Simulation summary

Crystal; Space group; Functional; Remark; Formation energy [eV/atom]; expt.
Ru6Ge2Si; P-6; GGA-PBEsol; -; -0.1; -
tetragonal RuCaBa2O6; I4/m; mBEEF; not the ground state; -2.4; -
orthorhombic Ga2Co3Ge; Cmmm; r2SCAN+rVV10; -; -0.1; -
monoclinic InCu2; C2/c; HSE; -; 0.0; InCu2 (η, P63/mmc): formation enthalpy = -0.0829 eV/atom